First-principles data

DFT-r2SCAN predicts that monoclinic intermetallic Rh₂Ni₄In₇Sn [Pm] has a formation energy of -0.12 eV/atom. DFT-HSE06 predicts that chalcopyrite silver aluminium selenide [I-42d] ((001) biaxial strain, ε = +1%) has a strain normal to the (001) plane of -1.430 %. DFT-PBEsol predicts that KRb3Li4Te4 [I4mm] (-1.5% biaxial strain in the (001) plane, other dimensions held) has a calculated smallest direct gap of 2.430 eV. DFT-PBEsol predicts that VFeIrNi [Pmmm] (-1% biaxial strain in the (001) plane) (remark: doubtful) has a longest distance from V to its first shell of neighbours of 2.578 Å and a strain normal to the (001) plane of 0.908 %. DFT-HSE06 predicts that Tl2WBr6 [Fm-3m] (-3% biaxial strain in the (111) plane) (remark: doubtful: the cells may be in different spin or electronic states, so their differences needn't come from the stated change) has a calculated band gap of 0.00 eV. DFT (LDA) gives NaBaVF6 [P312] (+1% biaxial strain in the (0001) plane, other dimensions held) a largest spin moment on one atom of 1.712 μB, an energy relative to the unstrained cell of 1.361 meV/atom and a mean in-plane stress, positive in tension of 1.376 GPa. DFT-PBEsol gives cubic barium lead uranium oxide (Ba₂PbUO₆) [Fm-3m] a volume of 17.7 Å³/atom. DFT-PBEsol predicts that NaUO3 [Pm-3m] (remark: without LO-TO splitting) has a highest zone-center phonon frequency of 487 cm-1. DFT-r2SCAN predicts that Cu2SO3 [P21/c] (+1.6% biaxial strain in the (010) plane, other dimensions held) has an onset of strong absorption (10 per μm) of 2.567 eV, a reflectance at 589 nm of 20.32 %, a refractive index at 589 nm of 2.635, an extinction coefficient at 589 nm of 0.120, a refractive index at 193 nm of 1.802 and an extinction coefficient at 193 nm of 0.771. DFT (LDA) predicts that rhombohedral Ga₄NAs₂P [R3m] (under 2.5 GPa) has a calculated band gap of 0.00 eV. optPBE-vdW predicts that cubic intermetallic La₃RuSn [Pm-3m] (under 2 GPa) has a volume of 31.6 Å³/atom. DFT-PBEsol predicts that KScHfTiO6 [F-43m] has a lowest optical phonon at the zone centre (negative if imaginary) of -335.0 cm⁻¹. DFT-r2SCAN gives Ga5Al2P5Sb2 [R3m] a density of 4.192 g/cm³, a mean distance to the nearest neighbour of 2.398 Å, a lattice constant a of 3.997 Å, a lattice constant c of 68.81 Å and a mean distance from the P site to its 4 nearest neighbours of 2.407 Å. AM05 predicts that monoclinic PNbO₄ [C2/c] (remark: doubtful: it includes the strain energy of another functional's geometry) has a formation energy of -2.02 eV/atom. DFT-r2SCAN predicts that orthorhombic intermetallic TiCoPtAl [Pmma] has a density of states within about 0.2 eV of the Fermi level of 0.595 states/eV per atom. DFT-PBEsol predicts that monoclinic copper zinc silicide (Cu₂ZnSi₂) [C2/m] ((001) biaxial strain, ε = +2%) (remark: doubtful) has an energy relative to the unstrained cell of 4.266 meV/atom. MACE-MPA-0 (machine-learned potential) gives orthorhombic intermetallic WOs₃ [Pmmn] a shear modulus (Hill average) of 211.6 GPa, a Young's modulus (Hill average) of 536.8 GPa, a Poisson's ratio (Hill average) of 0.269, a longitudinal speed of sound in a polycrystal of 5.616 km/s, a transverse speed of sound in a polycrystal of 3.159 km/s and an elastic Debye temperature of 426.5 K. SevenNet-l3i5 (machine-learned potential) predicts that rhombohedral silver copper nickel antimonide (Ag₃Cu₂NiSb₂) [R3m] has a formation energy of 0.08 eV/atom. RPA@r²SCAN predicts that CaNi2AlGa [I-4m2] has a formation energy of -0.37 eV/atom. evGW0@r²SCAN predicts that Ti4Co3IrBi4 [P-43m] has a calculated smallest direct gap of 1.318 eV and a median energy of the optical transitions of 3.464 eV. DFT-r2SCAN gives trigonal WVSi₄C₆ [P3m1] a formation energy of -0.04 eV/atom. DFT (LDA) predicts that α-oxygen (O) (initial structure: C2/m) has a net magnetic moment of 1.00 μB/atom. PBEsol+DMFT predicts that monoclinic Mg₄MnCd₃S₄Te₄ [Cm] (+3% uniaxial deformation along [010]) has a largest lasting moment of a d shell in the paramagnet of 4.828 μB and a largest instantaneous moment of a d shell of 4.846 μB. DFT-PBEsol gives tetragonal intermetallic Co₂NiPd [P4/nmm] an elastic constant C11 of 401.6 GPa, an elastic constant C12 of 95.58 GPa, an elastic constant C13 of 182.4 GPa, an elastic constant C33 of 298.2 GPa, an elastic constant C44 of 138.9 GPa and a Poisson's ratio (Hill average) of 0.298.